Simulation summary

[r2SCAN meta-GGA] Cs4Au7Sn2 (R-3m): width of the energy window where the principal components of Re ε differ in sign = 0.00 eV, chroma C* = 12.9, CIELAB lightness = 66, a* (redness/greenness) = -3, b* (yellowness/blueness) = -13, smallest principal value of ħω_p = 1.95 eV
[r2SCAN meta-GGA] Ti4AsN3 (P63/mmc): width of the energy window where the principal components of Re ε differ in sign = 0.00 eV, chroma C* = 10, CIELAB lightness = 85, a* (redness/greenness) = -1, b* (yellowness/blueness) = 10, smallest principal value of ħω_p = 2.76 eV
[r2SCAN meta-GGA] Cu2Sb-type manganese aluminum germanide: width of the energy window where the principal components of Re ε differ in sign = 0.00 eV, chroma C* = 1, CIELAB lightness = 74.3, a* (redness/greenness) = -1, b* (yellowness/blueness) = 1, smallest principal value of ħω_p = 3.60 eV
[r2SCAN meta-GGA] Mn4GaAl5 (P4/mmm): width of the energy window where the principal components of Re ε differ in sign = 0.00 eV, chroma C* = 2, CIELAB lightness = 80.9, a* (redness/greenness) = 1, b* (yellowness/blueness) = 1, smallest principal value of ħω_p = 2.48 eV
[r2SCAN+rVV10] PbHgSe (Cmme): width of the energy window where the principal components of Re ε differ in sign = 0.00 eV, chroma C* = 10, CIELAB lightness = 75, a* (redness/greenness) = 1, b* (yellowness/blueness) = -10, smallest principal value of ħω_p = 2.23 eV
[r2SCAN meta-GGA] Ti3SnN (Cmcm): width of the energy window where the principal components of Re ε differ in sign = 0.00 eV, chroma C* = 2, CIELAB lightness = 73.9, a* (redness/greenness) = 1, b* (yellowness/blueness) = 1, smallest principal value of ħω_p = 1.73 eV
[r2SCAN meta-GGA] Ca4Rh3C5 (C2/m): width of the energy window where the principal components of Re ε differ in sign = 0.23 eV, chroma C* = 2, CIELAB lightness = 67.7, a* (redness/greenness) = 2, b* (yellowness/blueness) = 0.0, smallest principal value of ħω_p = 0.41 eV
[r2SCAN meta-GGA] α-Fe6Ga5: width of the energy window where the principal components of Re ε differ in sign = 0.00 eV, chroma C* = 3, CIELAB lightness = 80, a* (redness/greenness) = 0.00, b* (yellowness/blueness) = 3, smallest principal value of ħω_p = 3.74 eV
[r2SCAN meta-GGA] HfMo2 (Fd-3m): width of the energy window where the principal components of Re ε differ in sign = 0.00 eV, chroma C* = 2, CIELAB lightness = 84.4, a* (redness/greenness) = -2, b* (yellowness/blueness) = 1, smallest principal value of ħω_p = 5.13 eV
[r2SCAN meta-GGA] Nd4InTe3 (I4/mmm): width of the energy window where the principal components of Re ε differ in sign = 0.00 eV, chroma C* = 9, CIELAB lightness = 67, a* (redness/greenness) = -2, b* (yellowness/blueness) = 9, smallest principal value of ħω_p = 2.77 eV
[r2SCAN meta-GGA] Hf2Ni2P3 (C2/m): width of the energy window where the principal components of Re ε differ in sign = 0.00 eV, chroma C* = 2, CIELAB lightness = 74, a* (redness/greenness) = 1, b* (yellowness/blueness) = 2.2, smallest principal value of ħω_p = 2.56 eV
[r2SCAN meta-GGA] HfMnGe (P-62m): width of the energy window where the principal components of Re ε differ in sign = 0.00 eV, chroma C* = 8, CIELAB lightness = 76, a* (redness/greenness) = -4, b* (yellowness/blueness) = 7, smallest principal value of ħω_p = 1.72 eV
[r2SCAN meta-GGA] Ta3In (P4/mmm): width of the energy window where the principal components of Re ε differ in sign = 0.00 eV, chroma C* = 4, CIELAB lightness = 76, a* (redness/greenness) = 4, b* (yellowness/blueness) = -1, smallest principal value of ħω_p = 3.09 eV
[r2SCAN meta-GGA] U2RuGa8 (P4/mmm): width of the energy window where the principal components of Re ε differ in sign = 0.00 eV, chroma C* = 1, CIELAB lightness = 78.9, a* (redness/greenness) = 1, b* (yellowness/blueness) = 0.0, smallest principal value of ħω_p = 2.45 eV
[r2SCAN meta-GGA] ThSi2-type yttrium disilicide (I41/amd): width of the energy window where the principal components of Re ε differ in sign = 0.00 eV, chroma C* = 7, CIELAB lightness = 84, a* (redness/greenness) = -1, b* (yellowness/blueness) = 7, smallest principal value of ħω_p = 5.32 eV
[r2SCAN meta-GGA] TiNiGa (P-62m): width of the energy window where the principal components of Re ε differ in sign = 0.22 eV, chroma C* = 1, CIELAB lightness = 80, a* (redness/greenness) = 1, b* (yellowness/blueness) = 1, smallest principal value of ħω_p = 0.80 eV
[r2SCAN meta-GGA] Mg5Ga6 (Cmmm): width of the energy window where the principal components of Re ε differ in sign = 0.34 eV, chroma C* = 5, CIELAB lightness = 83, a* (redness/greenness) = 5, b* (yellowness/blueness) = -3, smallest principal value of ħω_p = 3.25 eV
[r2SCAN+rVV10] Sc5Sb4S (R-3m): width of the energy window where the principal components of Re ε differ in sign = 0.08 eV, chroma C* = 3, CIELAB lightness = 71.6, a* (redness/greenness) = -1, b* (yellowness/blueness) = 2, smallest principal value of ħω_p = 1.76 eV
[r2SCAN meta-GGA] Y3Pd2Si3 (Cmcm): width of the energy window where the principal components of Re ε differ in sign = 0.00 eV, chroma C* = 3, CIELAB lightness = 73, a* (redness/greenness) = 2, b* (yellowness/blueness) = 2, smallest principal value of ħω_p = 1.53 eV
[r2SCAN meta-GGA] hexavanadium tridecaoxide (V6O13) (C2/m): width of the energy window where the principal components of Re ε differ in sign = 0.37 eV, chroma C* = 9, CIELAB lightness = 48, a* (redness/greenness) = 8, b* (yellowness/blueness) = -6, smallest principal value of ħω_p = 0.27 eV
[r2SCAN+rVV10] Sc3SbTe2 (Immm): width of the energy window where the principal components of Re ε differ in sign = 0.00 eV, chroma C* = 5, CIELAB lightness = 61, a* (redness/greenness) = 1, b* (yellowness/blueness) = -5, smallest principal value of ħω_p = 3.78 eV
[r2SCAN meta-GGA] Ca3ZnAl (Cmcm): width of the energy window where the principal components of Re ε differ in sign = 0.00 eV, chroma C* = 11, CIELAB lightness = 80, a* (redness/greenness) = 6, b* (yellowness/blueness) = 9, smallest principal value of ħω_p = 3.78 eV
[r2SCAN meta-GGA] ScHfZr4Ge4 (P4/m): width of the energy window where the principal components of Re ε differ in sign = 0.00 eV, chroma C* = 3, CIELAB lightness = 74, a* (redness/greenness) = -1, b* (yellowness/blueness) = 3, smallest principal value of ħω_p = 2.33 eV
[r2SCAN+rVV10] Sc4SbTe4 (C2/m): width of the energy window where the principal components of Re ε differ in sign = 0.00 eV, chroma C* = 1, CIELAB lightness = 67, a* (redness/greenness) = -1, b* (yellowness/blueness) = 0.0, smallest principal value of ħω_p = 2.37 eV